Computed values

La<sub>2</sub>ICl<sub>5</sub> (space group Pm) / r2SCAN+rVV10 / crystallographic density D<sub>x</sub>: 4.29 g/cm^3 / formation energy with respect to competing phases: 21 meV atom⁻¹ / atomisation energy per atom: 4.70 eV per atom
GaPtO<sub>4</sub> (space group I4<sub>1</sub>md), neutral missing O atom, O-rich / r²SCAN / formation enthalpy: 1.6 eV